First-principles data

crystal, space group, case, functional, remark, result
hexagonal VN, P63/mmc, -, DFT (LDA), -, mean density of states in a window of roughly ±0.2 eV centred on E_F 0.467 states/eV per atom; mean Fermi speed 2.780 10⁵ m/s
tetragonal perovskite BaTiO3, -, biaxially strained by -1.2% in the (110) plane, PET-OMAD-S (machine-learned potential), -, E(ε) − E(0) 3.197 meV/atom; ⟨σ_∥⟩ (tension positive) -3.391 GPa
rhombohedral HfTiC, R3m, biaxially strained by +0.5% in the (0001) plane, DFT-PBE, -, strain along the (0001) plane normal -0.291 %
Fe2SSe, -, "two-dimensional structure, uniaxially strained by +1.5% along a shortest lattice vector", DFT-r2SCAN, "doubtful: the k-mesh, or the interpolation on it, may be too coarse", E_vac − E_F 4.65 eV
Sr2RhVO6, Fm-3m, -, DFT-r2SCAN, -, maximum spin magnetic moment on a single atom 0.000 Bohr magnetons
K2BrI, P4/mmm, +4.5% shear strain between [100] and [001], rSCAN, -, computed E_g 3.72 eV
tetragonal KSrZrNbO6, P4/nmm, -, MACE-MPA-0 (machine-learned potential), -, bulk modulus 153 GPa
tetragonal HfSi5N8, I-4, -, GLLB-SC, -, conduction-band effective mass 0.43 mₑ